{"compound": "FeCo3Ni3(0001)", "space_group": "P6_3/m, No. 176", "system": "film 10.0 angstroms in thickness", "method": "MACE-MPA-0 (machine-learned potential)", "specific surface energy [J/m2]": 2.13}
{"compound": "LaRuSbO6(11-20)", "space_group": "P312, No. 149", "system": "film 7.9 angstroms in thickness", "method": "r2SCAN+D3(BJ)", "remark": "doubtful: it includes the strain energy of another functional's geometry", "specific surface energy [J/m2]": 1.47}
{"compound": "Pb3S2Se(0 1 0)", "space_group": "C2/c, No. 15", "system": "film 12.7 angstroms in thickness", "method": "GAM", "remark": "doubtful: it includes the strain energy of another functional's geometry", "specific surface energy [J/m2]": 0.17}
{"compound": "SnGe3Se3Te(11-20)", "space_group": "R3m, No. 160", "system": "film 8.1 angstroms in thickness", "method": "SevenNet-l3i5 (machine-learned potential)", "specific surface energy [J/m2]": 0.21}
{"compound": "Nb5Pd4Au(1 1 0)", "space_group": "P4/mmm, No. 123", "system": "film 3.9 angstroms in thickness", "method": "r2SCAN+SOC", "remark": "doubtful: it includes the strain energy of another functional's geometry", "specific surface energy [J/m2]": 2.14}
{"compound": "Mg2Zn3Se4Te", "space_group": "R3m", "system": "(11-20) surface, 4.1 Å film", "method": "HSEsol+SOC", "remark": "doubtful: it includes the strain energy of another functional's geometry", "specific surface energy [J/m2]": 0.30}
{"compound": "Zr2AsN(1 1 0)", "space_group": "P4/mmm, No. 123", "system": "film 10.1 angstroms in thickness", "method": "r2SCAN meta-GGA", "specific surface energy [J/m2]": -0.26}
{"compound": "Y5InSe4(0 0 1)", "space_group": "I4/m, No. 87", "system": "film 8.7 angstroms in thickness", "method": "r2SCAN meta-GGA", "specific surface energy [J/m2]": 0.63}
{"compound": "Y2HfO5(0 0 1)", "space_group": "Cmcm, No. 63", "system": "film 16.1 angstroms in thickness", "method": "r2SCAN meta-GGA", "specific surface energy [J/m2]": 1.45}
{"compound": "CoPt5(1 0 1)", "space_group": "P4/mmm, No. 123", "system": "film 10.6 angstroms in thickness", "method": "SevenNet-0 (machine-learned potential)", "specific surface energy [J/m2]": 1.66}
{"compound": "HfZr3CN3(1 1 0)", "space_group": "P4mm, No. 99", "system": "film 6.9 angstroms in thickness", "method": "r2SCAN meta-GGA", "specific surface energy [J/m2]": 1.58}
{"compound": "SrTaF7(0 1 0)", "space_group": "P2_1/m, No. 11", "system": "film 10.8 angstroms in thickness", "method": "DFT-LDA", "remark": "doubtful: it includes the strain energy of another functional's geometry", "specific surface energy [J/m2]": 0.47}
{"compound": "CoPdNi2(1 1 0)", "space_group": "P4/mmm, No. 123", "system": "film 9.1 angstroms in thickness", "method": "PBEsol+SOC", "remark": "doubtful: it includes the strain energy of another functional's geometry", "specific surface energy [J/m2]": 2.30}
{"compound": "SrCaGe(1 1 0)", "space_group": "F-43m, No. 216", "system": "film 5.2 angstroms in thickness", "method": "r2SCAN meta-GGA", "specific surface energy [J/m2]": 0.61}
{"compound": "Ir3Co(11-20)", "space_group": "P-6m2, No. 187", "system": "film 6.7 angstroms in thickness", "method": "DFT (PBEsol)", "specific surface energy [J/m2]": 3.30}
{"compound": "SrLa2Ag(1 1 0)", "space_group": "P4mm, No. 99", "system": "film 10.6 angstroms in thickness", "method": "HSE03", "remark": "doubtful: it includes the strain energy of another functional's geometry", "specific surface energy [J/m2]": 0.58}
{"compound": "ScIrGa(0 0 1)", "space_group": "Pnma, No. 62", "system": "film 11.2 angstroms in thickness", "method": "HSE06 hybrid DFT", "remark": "doubtful: it includes the strain energy of another functional's geometry", "specific surface energy [J/m2]": 1.95}
{"compound": "BaMgAsF", "space_group": "P4/nmm", "system": "(100) surface, 13.1 Å film", "method": "N12-SX", "remark": "doubtful: it includes the strain energy of another functional's geometry", "specific surface energy [J/m2]": 0.79}
{"compound": "Pb4S2SeTe(1 0 0)", "space_group": "C2/m, No. 12", "system": "film 14.0 angstroms in thickness", "method": "r2SCAN meta-GGA", "specific surface energy [J/m2]": 0.39}
{"compound": "K2OsBr6(1 1 0)", "space_group": "C2/m, No. 12", "system": "film 17.6 angstroms in thickness", "method": "mBEEF", "remark": "doubtful: it includes the strain energy of another functional's geometry", "specific surface energy [J/m2]": 0.08}
{"compound": "Fe4Co3(0001)", "space_group": "R-3m, No. 166", "system": "film 17.0 angstroms in thickness", "method": "MEAM (force field)", "specific surface energy [J/m2]": 2.60}
{"compound": "Fe3Pt(1 0 0)", "space_group": "I4/mmm, No. 139", "system": "film 7.3 angstroms in thickness", "method": "DFT (PBEsol)", "specific surface energy [J/m2]": 2.54}
{"compound": "YPdAuAg(1 0 0)", "space_group": "I-4m2, No. 119", "system": "film 4.2 angstroms in thickness", "method": "r2SCAN meta-GGA", "specific surface energy [J/m2]": 1.12}
{"compound": "Sc3AuGa2(1 1 0)", "space_group": "P4/mmm, No. 123", "system": "film 7.2 angstroms in thickness", "method": "DFT-LDA", "remark": "doubtful: it includes the strain energy of another functional's geometry", "specific surface energy [J/m2]": 1.43}
{"compound": "La2NiGa6(1 1 1)", "space_group": "Fm-3m, No. 225", "system": "film 10.2 angstroms in thickness", "method": "PET-OMat-S (machine-learned potential)", "specific surface energy [J/m2]": 0.91}
{"compound": "MgZn3Se3Te(11-20)", "space_group": "P3m1, No. 156", "system": "film 8.2 angstroms in thickness", "method": "PET-OMAD-S (machine-learned potential)", "specific surface energy [J/m2]": 0.31}
{"compound": "Ti4W(0 1 0)", "space_group": "P2_1/m, No. 11", "system": "film 9.1 angstroms in thickness", "method": "DFT (PBEsol)", "specific surface energy [J/m2]": 2.14}
{"compound": "Hf3Si2", "space_group": "P4/mbm", "system": "(101) surface, 8.0 Å film", "method": "r2SCAN meta-GGA", "specific surface energy [J/m2]": 2.48}
{"compound": "Co4PdAl5(1 1 0)", "space_group": "P4/mmm, No. 123", "system": "film 7.9 angstroms in thickness", "method": "DFT (PBEsol)", "specific surface energy [J/m2]": 2.29}
{"compound": "tetragonal MoO2(1 0 1)", "system": "film 10.4 angstroms in thickness", "method": "vdW-DF2", "remark": "doubtful: it includes the strain energy of another functional's geometry", "specific surface energy [J/m2]": 1.46}
{"compound": "PtAgCu2(1 1 0)", "space_group": "P4/mmm, No. 123", "system": "film 5.9 angstroms in thickness", "method": "DFT (PBEsol)", "specific surface energy [J/m2]": 1.77}
{"compound": "YZr2Ga(1 1 0)", "space_group": "Cmcm, No. 63", "system": "film 12.5 angstroms in thickness", "method": "PET-OMAD-S (machine-learned potential)", "specific surface energy [J/m2]": 1.56}